Q: What does r2SCAN's bands fitted to HSE06's (with spin-orbit coupling) give for TlAu2InTe4 in I222, no. 23 (temperature: 600, bands: hse06, carriers: holes, doping: 19)?
A: The SOC-included HSE06 gap of the input bands is 0.75 eV.

Task: estimate the r2SCAN's bands fitted to HSE06's (with spin-orbit coupling) result for CdSiSb2 in I-42d, no. 122 (temperature: 600, bands: hse06, carriers: electrons, doping: 19).
Answer: SOC-included HSE06 gap of the input bands 0.77 eV

Q: What does r2SCAN's bands fitted to HSE06's (with spin-orbit coupling) give for Ag2AlBTe4 in I-4, no. 82 (temperature: 900, bands: hse06, carriers: electrons, doping: 19)?
A: The SOC-included HSE06 gap of the input bands is 1.86 eV.

Q: What does r2SCAN's bands fitted to HSE06's (with spin-orbit coupling) give for In3AsS3 in Cm, no. 8?
A: The SOC-included HSE06 gap of the input bands is 1.25 eV.

Task: estimate the r2SCAN's bands fitted to HSE06's (with spin-orbit coupling) result for ScTeS in P-1, no. 2 (temperature: 600, bands: hse06, carriers: holes, doping: 19).
Answer: SOC-included HSE06 gap of the input bands 1.04 eV

Task: estimate the r2SCAN's bands fitted to HSE06's (with spin-orbit coupling) result for TiAuAl in F-43m, no. 216 (temperature: 300, bands: hse06, carriers: holes, doping: 19).
Answer: SOC-included HSE06 gap of the input bands 1.01 eV

Q: What does r2SCAN's bands fitted to HSE06's (with spin-orbit coupling) give for AgScTe2 in P63mc (temperature: 900, bands: hse06, carriers: electrons, doping: 19)?
A: The SOC-included HSE06 gap of the input bands is 0.82 eV.

Q: What does r2SCAN's bands fitted to HSE06's (with spin-orbit coupling) give for CsGaSb4 in Pnma, no. 62 (temperature: 600, bands: hse06, carriers: electrons, doping: 19)?
A: The SOC-included HSE06 gap of the input bands is 0.78 eV.

Q: What does r2SCAN's bands fitted to HSE06's (with spin-orbit coupling) give for KBiTi2O6 in I4mm, no. 107 (temperature: 300, bands: hse06, carriers: holes, doping: 19)?
A: The SOC-included HSE06 gap of the input bands is 3.72 eV.

Task: estimate the r2SCAN's bands fitted to HSE06's (with spin-orbit coupling) result for La3Cu3BiSb3 in C2, no. 5.
Answer: SOC-included HSE06 gap of the input bands 0.31 eV

Task: estimate the r2SCAN's bands fitted to HSE06's (with spin-orbit coupling) result for BaCaSn in Pnma, no. 62 (temperature: 600, bands: hse06, carriers: electrons, doping: 19).
Answer: SOC-included HSE06 gap of the input bands 0.57 eV

Task: estimate the r2SCAN's bands fitted to HSE06's (with spin-orbit coupling) result for Ba2AuBi in Fm-3m.
Answer: SOC-included HSE06 gap of the input bands 0.56 eV

Task: estimate the r2SCAN's bands fitted to HSE06's (with spin-orbit coupling) result for KNaGa2Bi2Sb6 in Pmn21, no. 31 (temperature: 600, bands: hse06, carriers: electrons, doping: 19).
Answer: SOC-included HSE06 gap of the input bands 0.42 eV

Task: estimate the r2SCAN's bands fitted to HSE06's (with spin-orbit coupling) result for Li2Ti2CoIrSi2 in I-42d (temperature: 900, bands: hse06, carriers: holes, doping: 19).
Answer: SOC-included HSE06 gap of the input bands 1.68 eV

Task: estimate the r2SCAN's bands fitted to HSE06's (with spin-orbit coupling) result for NaHgCdInTe4 in I-4 (temperature: 600, bands: hse06, carriers: holes, doping: 19).
Answer: SOC-included HSE06 gap of the input bands 0.86 eV

Q: What does r2SCAN's bands fitted to HSE06's (with spin-orbit coupling) give for SnS in P213, no. 198 (temperature: 300, bands: hse06, carriers: holes, doping: 19)?
A: The SOC-included HSE06 gap of the input bands is 1.98 eV.

Task: estimate the r2SCAN's bands fitted to HSE06's (with spin-orbit coupling) result for InSbSi2Te6 in R3 (temperature: 600, bands: hse06, carriers: electrons, doping: 19).
Answer: SOC-included HSE06 gap of the input bands 0.90 eV

Q: What does r2SCAN's bands fitted to HSE06's (with spin-orbit coupling) give for PdSeS in P212121, no. 19 (temperature: 300, bands: hse06, carriers: electrons, doping: 19)?
A: The SOC-included HSE06 gap of the input bands is 0.83 eV.

Task: estimate the r2SCAN's bands fitted to HSE06's (with spin-orbit coupling) result for Sr4PtAs2 in I-42d, no. 122 (temperature: 900, bands: hse06, carriers: electrons, doping: 19).
Answer: SOC-included HSE06 gap of the input bands 1.37 eV

Q: What does r2SCAN's bands fitted to HSE06's (with spin-orbit coupling) give for TlAlO3 in P63/mmc, no. 194 (temperature: 300, bands: hse06, carriers: electrons, doping: 19)?
A: The SOC-included HSE06 gap of the input bands is 2.32 eV.

Q: What does r2SCAN's bands fitted to HSE06's (with spin-orbit coupling) give for BeGeN2 in P41212, no. 92?
A: The SOC-included HSE06 gap of the input bands is 4.93 eV.

Task: estimate the r2SCAN's bands fitted to HSE06's (with spin-orbit coupling) result for ZnAl2SnAs4 in I-4, no. 82 (temperature: 300, bands: hse06, carriers: electrons, doping: 19).
Answer: SOC-included HSE06 gap of the input bands 1.43 eV

Q: What does r2SCAN's bands fitted to HSE06's (with spin-orbit coupling) give for ZnSb2 in P41212 (temperature: 600, bands: hse06, carriers: electrons, doping: 19)?
A: The SOC-included HSE06 gap of the input bands is 1.21 eV.

Q: What does r2SCAN's bands fitted to HSE06's (with spin-orbit coupling) give for kesterite Cu2ZnGeS4 in I-4?
A: The SOC-included HSE06 gap of the input bands is 1.91 eV.

Q: What does r2SCAN's bands fitted to HSE06's (with spin-orbit coupling) give for KAg3Sn4Ge3Si3As12 in R3, no. 146 (temperature: 300, bands: hse06, carriers: holes, doping: 19)?
A: The SOC-included HSE06 gap of the input bands is 0.50 eV.

Q: What does r2SCAN's bands fitted to HSE06's (with spin-orbit coupling) give for K2CdSn in Cmcm, no. 63 (temperature: 600, bands: hse06, carriers: electrons, doping: 19)?
A: The SOC-included HSE06 gap of the input bands is 0.30 eV.

Task: estimate the r2SCAN's bands fitted to HSE06's (with spin-orbit coupling) result for Cd2Ni3O8 in C2/m (temperature: 600, bands: hse06, carriers: holes, doping: 19).
Answer: SOC-included HSE06 gap of the input bands 2.14 eV

Q: What does r2SCAN's bands fitted to HSE06's (with spin-orbit coupling) give for AuS in C2/m, no. 12 (temperature: 600, bands: hse06, carriers: holes, doping: 19)?
A: The SOC-included HSE06 gap of the input bands is 0.99 eV.

Task: estimate the r2SCAN's bands fitted to HSE06's (with spin-orbit coupling) result for Ag3NbSe4 in P-43m, no. 215 (temperature: 900, bands: hse06, carriers: electrons, doping: 19).
Answer: SOC-included HSE06 gap of the input bands 2.14 eV

Q: What does r2SCAN's bands fitted to HSE06's (with spin-orbit coupling) give for CsKIn2Sb8 in Pmn21, no. 31?
A: The SOC-included HSE06 gap of the input bands is 0.60 eV.

Q: What does r2SCAN's bands fitted to HSE06's (with spin-orbit coupling) give for CsSbTeO6 in Imma, no. 74 (temperature: 300, bands: hse06, carriers: electrons, doping: 19)?
A: The SOC-included HSE06 gap of the input bands is 2.63 eV.

Q: What does r2SCAN's bands fitted to HSE06's (with spin-orbit coupling) give for Cu3HgZn2GaSiTe8 in P2, no. 3?
A: The SOC-included HSE06 gap of the input bands is 0.91 eV.